Ru(0001), with a quarter layer of O in hcp hollows (2×2), band of the C-H stretch of CH3 bonded to Al and Ru (the lower in wavenumber of 2 such; one mode per cell) at the reacting site after the step AlMe3 → AlMe2* + Me*, 1.0 nm² cell by DFT (PBEsol) (remark: such values missed their lab check in r2SCAN+rVV10; the product may have lower forms) -> harm. freq. 2776 cm^-1
beta-Si3N4, Hf_Si-Mg_Si, total magnetization (μB): 1 for q = -1, 0 for q = -2 by HISS (remark: this method missed its lab check) -> (−/2−) level relative to the valence band maximum 2.02 eV, (−/2−) level's depth below the conduction band minimum 4.61 eV
monolayer PbSnSSe in the SnS structure (Sn, Se above, Pb, S below), initialized with a polar distortion and relaxed by r²SCAN+rVV10 (remark: not checked against measurements) -> metal-ion effective charge averaged over its polar off-centering 4.8 e
an extra C atom in amorphous W2C, in one cell, at the most stable site, with nearby atoms W 2.05, W 2.06, W 2.08, W 2.08, W 2.10 Å away, without zero-point energy by PBEsol on rescaled r²SCAN geometries (remark: not checked against measurements; a learned potential made the glass) -> lowest-energy-site solution energy per atom vs. diamond -0.23 eV
inverse spinel SnZn2O4 (P4122), Be_Zn center, 4a site, CN = 6 (O), d_avg = 2.13 Å by HSE06 hybrid DFT (remark: the carriers may be the host's own; a charge may not be stable) -> upper limit of the stable charge-state range 2 e
zinc-blende SiGe (F-43m), vacancy of Si next to interstitial H, an ordered alloy, net spin 1 μB at charge 0 and 2 μB at charge -1 by HSE06 hybrid DFT (remark: the spin is unsure) -> generalized coordinate change ΔQ, charge states 0/-1 3.86 amu^½ Å, peak atomic displacement for the 0/-1 charge-state pair 0.22 angstrom
amorphous InGaZnO4 with 6.9 OH per nm², gain peak (mostly the antisymmetric C-H stretch of CH2 bonded to C and O) in the infrared difference spectrum (after less before, reacting groups only, field normal to the surface, 20 cm-1 line width) of the step O-H* + Si(OEt)4 → O-Si(OEt)3* + EtOH, 1.2 nm² cell by r²SCAN+rVV10 (remark: such values missed their lab check in r2SCAN+rVV10; one small patch, and a learned potential made the glass; the product may have lower forms) -> harm. freq. 3044 cm^-1
amorphous In-Zn-O with In:Zn = 2:1, O atom (neighbours Zn at 1.93 Å (which has 4 O), Zn at 2.02 Å (4 O), Zn at 2.06 Å (4 O), In at 2.14 Å (5 O)), quenched sample no. 8, free of defects by HSE06 ΔSCF on r²SCAN geometries (remark: not checked against measurements; a learned potential made the glass) -> O 1s core-level binding energy shift relative to the O average in the defect-free film 0.45 eV
ClF3 on Cl-terminated Si(111), all top-layer Si dangling bonds capped by Cl, not dissociated, surface concentration 0.87E14 cm-2 by ωB97M-V//r²SCAN+rVV10 (remark: not checked against measurements; at best metastable, as a reacted form is lower in r2SCAN+rVV10) -> adsorption energy (negative if bound) -0.19 eV
exchange reaction AlH2(C2H5)(g) + BH3(g) → AlH3(g) + BH2CH2CH3(g) by PW6B95-D3(BJ)//ωB97X-D3(BJ) (remark: not checked against measurements) -> reaction enthalpy ΔHr (298 K) -21.9 kJ mol⁻¹
a-InGaZnO (In:Ga:Zn = 1:3:6), O atom (neighbours Ga at 1.85 Å (which has 4 O), Zn at 2.01 Å (3 O), Zn at 2.07 Å (5 O), Ga at 2.13 Å (5 O); 2.76 Å from the defect) at an O vacancy (charge 0; the missing O was bonded to 1 Ga and 3 Zn; nearest metals Zn at 1.7 Å, Zn at 1.7 Å, Zn at 1.9 Å, Ga at 2.1 Å and Ga at 3.3 Å) by LAK on r²SCAN geometries (remark: such values missed their lab check; a learned potential made the glass) -> C_Q(¹⁷O) -2.66 MHz, asymmetry ηQ of the quadrupole coupling tensor 0.36
tetragonal (P42/nmc) Hf0.5Zr0.5O2 with Mg on 6.25% of the cation sites and W on 6.25% of the cation sites, stress-free, one quasi-random Hf14Zr14Mg2W2O64 cell by HSE06 on r²SCAN+rVV10 geometries (remark: the same calculation in r2SCAN+rVV10 missed its lab check; the tetragonal cell is distorted, and is tetragonal only on average) -> total energy relative to the ferroelectric orthorhombic phase (Pca21) 15.2 meV per formula unit
amorphous In-Ga oxide (In:Ga = 3:1), In atom (with a share of the trapped electrons; neighbours O at 2.11, 2.11, 2.26 and 2.42 Å; nearest metal Ga at 2.74 Å; 1.66 Å from the defect) at an O vacancy with one H 3.6 Å away (charge -1; as H on metal; the missing O was bonded to 3 In and 1 Ga; the metals nearest to the vacant site are Ga at 1.3 Å, In at 1.7 Å, In at 2.6 Å, In at 2.6 Å and In at 3.7 Å) by r2SCAN meta-GGA (remark: not checked against measurements; a learned potential made the glass; metals trap two of the electrons, and in HSE06 such forms are almost never as stable as charge +1; without the cell's charged background, about 0.2 eV higher per unit of positive charge; with the core hole its sign may differ) -> In 1s XPS binding energy shift (initial-state approximation) referenced to the mean of all In sites in the defect-free film -0.03 eV, initial-state In 1s core-level shift (CLS) from the same atom's binding energy in the pristine structure 0.28 eV
a free-standing (101) film of 6 cation layers cut from polar orthorhombic (Pmn21) HfO2, indexed on a 3.4 × 5.1 × 3.8 Å cell, with 1 H2O taken up on each face per 26 Å² cell, faces named by its polarization as cut by LDA on r²SCAN+rVV10 geometries (remark: not checked against measurements; the film left that phase as it relaxed, and what it became depends on the search; sensitive to the arrangement of H) -> E_vac at the face with positive polarisation charge referenced to E_vac at the face with negative polarisation charge -0.32 eV
thermal ALD of Mo2N on Mo/N-terminated β-Mo2N(001) from MoO2Br2, then NH3, doses: 10 Pa for 2 s then 100 Pa for 10 s, with 5 s purges by a mean-field microkinetic model on rev-vdW-DF2 (worse than guessing on published processes) (remark: this model missed its lab check; the model lacks some of a nitride's states, so a lack of growth may be false; saturation is unsure, as dense layers rebuild the surface; no growth of Mo2N; that may be false, as this functional puts deposition too far uphill) -> net Mo growth per cycle at 100 °C 0.00 atoms/nm², net N growth per cycle at 100 °C 0.00 atoms/nm², net Mo growth per cycle at 200 °C 0.00 atoms/nm², net N growth per cycle at 200 °C 0.00 atoms/nm², net Mo growth per cycle at 300 °C 0.019 atoms/nm², net N growth per cycle at 300 °C 0.019 atoms/nm²
amorphous SiO2 with 1.4 free OH per nm², reaction Si(SCH3)4* + 4 H* (on O) → Si vacancy holding 4 H + Si(SCH3)4(g) at a top Si atom (originally bonded to 4 O), 1.45 nm² cell by ωB97M-V//r²SCAN+rVV10 (remark: not checked against measurements; a state may be metastable; another Si also takes a fifth neighbour, which the equation doesn't show; one patch of a glass that a learned potential made; the site is in a strained three-membered ring; the surface is metastable, as it has a lower form) -> energy change on desorption of the etch product 1.20 eV